{"compound": "ordered Hg0.5Zn0.5Se", "space_group": "Pna21", "method": "r2SCAN+rVV10", "κ_lat along the a axis at 300 K from the phonon Boltzmann equation in r2SCAN [W/mK]": 0.76, "lattice thermal conductivity along the b axis at 300 K (BTE, r2SCAN) [W/mK]": 0.78, "lattice contribution to the c-axis thermal conductivity at 300 K from Boltzmann transport theory at the r2SCAN level [W/mK]": 0.73, "Λ50 at 300 K (phonon BTE, r2SCAN) [nm]": 12.1, "isotope-pure κph at T = 300 K, averaged over directions (BTE, r2SCAN) [W/mK]": 0.76, "Γ_4ph/Γ_total of heat-carrying phonons at 300 K (r2SCAN, BTE) [%]": 30.1}
{"compound": "As2Te2Se", "space_group": "R-3m", "system": "temperature: 900, bands: hse06, carriers: electrons, doping: 19", "method": "strained cells' stresses (r2SCAN+rVV10)", "longitudinal elastic constant supplied to AMSET [GPa]": 67}